Within r²SCAN, a neutral vacant P site in Zr2CuP (Amm2) (cell size N_atoms = 28) is found to have a largest shift of a host atom of 0.092 Å.

Within PBEsol, a neutral Cu interstitial in RbMg4Sb3 (P4/mmm) (cell size N_atoms = 32) is found to have a largest shift of a host atom of 0.027 Å.

A neutral O interstitial in AsP (P3m1) (36-atom cell) was studied in rVV10, where its largest shift of a host atom equals 0.241 Å.

Within r²SCAN, neutral interstitial O in alamosite (PbSiO3) (cell size N_atoms = 60) is found to have a largest shift of a host atom of 0.307 Å.

Within r²SCAN, a neutral N interstitial in HfN (P63/mmc) (36-atom cell) is found to have a largest shift of a host atom of 0.663 Å.

Within PBEsol, a neutral Cu interstitial in Y3RuO6 (R-3) (40-atom cell) is found to have a largest shift of a host atom of 0.227 Å.

Within r²SCAN, a neutral H interstitial in CoCrFeO4 (Imma) (cell size N_atoms = 28) (remark: not the ground state) is found to have a largest shift of a host atom of 0.953 Å.

Neutral interstitial Ga in InGa5Sb6 (R3) (cell size N_atoms = 24) was studied in r²SCAN, where its largest shift of a host atom equals 0.184 Å.

Within HSE06, a neutral vacant As site (6-fold site) in K7TaAs4 (Pmn2_1) (cell size N_atoms = 24) is found to have a largest shift of a host atom of 0.377 Å.

Within r²SCAN, a neutral N interstitial in Ta2V3Mo (R-3m) (24-atom cell) is found to have a largest shift of a host atom of 0.417 Å.

A neutral vacant Ge site (next to 1 Ge and 3 Si) in Ge4Si9C (Cm) (cell size N_atoms = 28) was studied in PBEsol, where its largest shift of a host atom equals 1.835 Å.

Within r²SCAN, a neutral Li interstitial in MgVO2 (C2/m) (cell size N_atoms = 32) is found to have a largest shift of a host atom of 0.235 Å.

A neutral He interstitial in alpha-UO3 (P-3m1) (cell size N_atoms = 36) was studied in PBEsol, where its largest shift of a host atom equals 0.116 Å.

A neutral Mo vacancy in Ta3W3Mo (Cm) (28-atom cell) was studied in r²SCAN, where its largest shift of a host atom equals 0.083 Å.

Within r²SCAN, a neutral O interstitial in L12 CrPd3 (Pm-3m) (32-atom cell) is found to have a largest shift of a host atom of 0.228 Å.

Within r²SCAN, neutral interstitial Br in Li5NBr2 (Immm) (cell size N_atoms = 40) is found to have a largest shift of a host atom of 1.418 Å.